## TaMnNiRh (space group I-4m2), -0.75% uniaxial strain along [001]
GGA-PBEsol results
mean strain normal to the load axis: 0.299 %

## rhombohedral Sc4Pd3In (space group R-3m)
HSE results
remark: without LO-TO splitting
maximum zone-center phonon frequency (no LO-TO splitting): 238 cm^-1

## monoclinic Cu2HfSSe2 (space group C2/m)
BEEF-vdW results
atomic volume: 21.0 Å³ per atom

## trigonal Cs2PdTeO6 (space group P-3m1)
LDA results
heat of formation: -1.44 eV/atom